compound  symmetry  case  functional  remark  result
monoclinic Li2CuSbS4  Pc  -1% biaxial strain in the (001) plane  r²SCAN  -  median energy of optical transitions 5.215 eV; strain energy 1.023 meV atom⁻¹; average in-plane stress (tensile positive) -1.245 GPa
orthorhombic Bi2TeO6  Aea2  -  r²SCAN  -  median energy of optical transitions 7.386 eV
orthorhombic LiMnO4  Cmcm  -  r²SCAN  -  median energy of optical transitions 4.263 eV
Sc2AlNbO7  C2/m  C2/m order with 100% unlike pairs  r²SCAN  -  median energy of optical transitions 8.512 eV; ΔE vs. Cm order 8.360 meV atom⁻¹
hexagonal CuBiO2  P6_3/mmc  -  N12-SX  doubtful: the result may have an error that comes from the set-up or the analysis  median energy of optical transitions 6.954 eV
monoclinic NaHSe  Cc  -  HSE06+BSE  -  median energy of optical transitions 5.798 eV
orthorhombic CsMg3ZnPAs2  Pmm2  -1.5% biaxial strain in the (010) plane  GAM  -  median energy of optical transitions 3.874 eV; strain energy 2.926 meV atom⁻¹; average in-plane stress (tensile positive) -1.116 GPa
monoclinic BiSeCl  P2_1/m  -  r²SCAN+D3(BJ)  -  median energy of optical transitions 4.553 eV
monoclinic As3AuO6  C2/m  at 2 GPa  r²SCAN  -  median energy of optical transitions 7.218 eV
post-perovskite MgGeO3  Cmcm  -  r²SCAN  -  median energy of optical transitions 11.62 eV
orthorhombic Rb2Ag2ZrSe4  C222  -  r²SCAN  -  median energy of optical transitions 5.380 eV
tetragonal ordered Cs0.5K0.5CuC2  P4/mmm  on the lattice of KRbCu2C4  r²SCAN  -  median energy of optical transitions 4.449 eV
cubic Sr2HfPtO6  Fm-3m  at 10 GPa  PBEsol  -  median energy of optical transitions 7.442 eV
ScAl3N4  Amm2  C2 order  PBEsol  -  median energy of optical transitions 6.907 eV; ΔE vs. Amm2 order 0.001 meV atom⁻¹
orthorhombic ordered Sc0.2Al0.8N  Immm  -  M11  -  median energy of optical transitions 16.27 eV
Ba3V2O8  R-3m  -  r²SCAN  -  median energy of optical transitions 7.985 eV
wurtzite GaAs  P6_3mc  -  HSE06+BSE  -  median energy of optical transitions 3.789 eV
zircon-type LuPO4  I41/amd  -  PBEsol  -  median energy of optical transitions 11.02 eV
alpha-quartz SiO2  P3_221  -  LAK  -  median energy of optical transitions 14.54 eV
rhombohedral H4GeNBr3  R3  on the lattice of H4GeNCl3  HSE06+BSE  -  median energy of optical transitions 4.513 eV
cubic AgBC4N4  P-43m  -1.6% biaxial strain in the (001) plane  r²SCAN+rVV10  -  median energy of optical transitions 8.271 eV
monoclinic ordered Ba0.5Sr0.5O2  C2/m  at 16 GPa  PBEsol  -  median energy of optical transitions 10.07 eV
orthorhombic HgBrI  Cmc2_1  -  rev-vdW-DF2  -  median energy of optical transitions 4.960 eV
trigonal InAl5As4P2  P3m1  at 6 GPa  HSE06+BSE  -  median energy of optical transitions 4.703 eV